{"formula": "Cd3HgZn2Se6", "sg": "Cm, monoclinic", "xc": "r2SCAN", "mean distance from the Se site to its 4 nearest neighbours [Å]": 2.597}